- lead dioxide (PbO2) (Pnma, orthorhombic), (100) face, 16.3 Å film: WC (remark: doubtful) vacuum work function 7.02 eV
- Ga7As5Sb2 (P1, triclinic), neutral antisite Ga on the As sublattice (site 3 of 5), 28-atom cell, from the pure elements: r2SCAN meta-GGA (remark: doubtful) defect formation enthalpy ΔHf 1.84 eV
- Co8Pt (I4/mmm, tetragonal), neutral Co monovacancy (next to 11 Co and 1 Pt), 27-atom cell, Pt-rich: SevenNet-l3i5 (machine-learned potential) defect formation enthalpy ΔHf 1.50 eV
- Y2HfGa2 (P4/mbm, tetragonal), (100) face, 18.2 Å film: r2SCAN meta-GGA average nearest-neighbor distance ⟨dNN⟩ 2.802 Å, slab thickness between the outermost nuclei 16.96 Å, separation of the closest pair of atoms 2.601 Å
- H2MnOCl2 (Pnma), (100) surface, 4.4 Å film: PBEsol+U VBM depth below vacuum 6.06 eV
- monoclinic indium germanate: TASK calculated largest spacing between adjacent energy levels near the Fermi level 3.864 eV, calculated HOMO-LUMO energy gap ΔEHL 3.864 eV [experiment: band gap 4.43 eV]
- NiAu5Cu6 (Cmmm, orthorhombic), neutral Au monovacancy (site 2 of 3), 36-atom cell: HSE06 hybrid DFT electronic DOS in a window of about ±0.4 eV centered on the Fermi energy 0.233 states/eV per atom
- Y4PSe2S (P2/m, monoclinic), Br dopant on a S site, 1 in 4: DFT-LDA electronic DOS in a window of about ±0.4 eV centered on the Fermi energy 0.401 states/eV per atom
- Rh10GeAs4 (C2/m, monoclinic), Ag dopant on a Rh site (site 4 of 5), 1 in 30: DFT (PBEsol) electronic DOS in a window of about ±0.4 eV centered on the Fermi energy 0.407 states/eV per atom
- SnSbTe3 (P21/m, monoclinic), two-dimensional crystal, 1 layer: r2SCAN+SOC vacuum work function 4.91 eV
- Mg8PSe7 (Immm, orthorhombic), close pair: SCAN+rVV10 (remark: doubtful: it includes the strain energy of another functional's geometry) defect–defect interaction energy (negative if attractive) -0.709 eV
- In6Ga4As3P3Sb4 (C222, orthorhombic): PET-OMat-S (machine-learned potential) formation enthalpy -0.17 eV atom⁻¹
- FeRuCo4Ga8 (P4/mmm): BEEF-vdW electronic DOS in a window of about ±0.4 eV centered on the Fermi energy 0.473 states/eV per atom, spin polarization P close to the Fermi level -2.48 %, maximum atom-resolved spin moment 0.765 Bohr magnetons
- SrZnRhSn2 (P4/nmm, tetragonal): MACE-MPA-0 (machine-learned potential) formation enthalpy -0.53 eV atom⁻¹
- Pd3AgS4 (P42/m): r2SCAN meta-GGA calculated HOMO-LUMO energy gap ΔEHL 0.000 eV
- Rh2AsBi (P21/c, monoclinic), (100) face, 7.6 Å film: HSE06 hybrid DFT calculated bandgap 0.00 eV
- Mg3Cd3La8Ge2 (I4/mmm, tetragonal): HSE06 hybrid DFT electronic DOS in a window of about ±0.4 eV centered on the Fermi energy 0.726 states/eV per atom
- OsTlCl6 (R-3m, rhombohedral), neutral antisite Cl on the Os sublattice, 32-atom cell, from the pure elements: BLYP (remark: doubtful: it includes the strain energy of another functional's geometry) defect formation enthalpy ΔHf 6.12 eV
- CoTeI, neutral antisite Te on the I sublattice in a sheet, 36-atom cell, from the pure elements: r2SCAN+rVV10 (remark: doubtful: it includes the strain energy of another functional's geometry) defect formation enthalpy ΔHf 0.90 eV
- Ca2PtSi (R3m), neutral Si-on-Pt antisite, 28-atom cell, from the pure elements: DFT (PBEsol) (remark: doubtful) defect formation enthalpy ΔHf 1.28 eV
- K2VCl3F (Immm, orthorhombic), (010) face, 9.8 Å film: r2SCAN meta-GGA (remark: not the ground state) specific surface energy 0.31 J/m²
- Au2Pd3Sn2 (C2/m, monoclinic), (001) face, 13.1 Å film: DFT (PBEsol) electronic DOS in a window of about ±0.2 eV centered on the Fermi energy 0.381 states/eV per atom
- K2MgGeSe4, thin film exposing the (100) face, about 12 Å thick (on the ordered crystal's own axes): HSE06 hybrid DFT calculated bandgap 3.10 eV
- Mg3Pt2PdGa3 (P-62m, hexagonal), (10-10) face, 12.0 Å film: r2SCAN+D3(BJ)-ATM (remark: doubtful) electronic DOS in a window of about ±0.2 eV centered on the Fermi energy 0.358 states/eV per atom